SrGa2B2O7 (R32) by SevenNet-l3i5 (machine-learned potential) (remark: without LO-TO splitting) => highest-frequency Γ mode without LO–TO splitting 1199 cm^-1
Nb₅Pd (Cmmm, No. 65), under biaxial strain of +2% in the (010) plane, other dimensions fixed by hybrid DFT (HSE06) => theoretical bandgap energy 0.00 eV
YGa₄AlN₆ (P3m1, No. 156) by WC => theoretical minimum direct energy gap 1.858 eV
BaCaSbBr (R3̄m, No. 166) by PET-OMat-S (machine-learned potential) => formation energy from the elements -1.54 eV/atom
CaBeSi₂N₄ (I4̄, No. 82) by hybrid DFT (HSE06) => theoretical bandgap energy 4.40 eV
WNiPt₃ (Cm, No. 8) by PET-OMat-S (machine-learned potential) => formation energy from the elements -0.28 eV/atom
Ba2MgSe2I2 (I4/mmm) by SevenNet-0 (machine-learned potential) => lowest ω_opt(Γ) (< 0 if imaginary) 34.26 cm^-1
MgHfAu₂ (Fm3̄m, No. 225) by DFT (LDA) => V/N 17.5 A^3/atom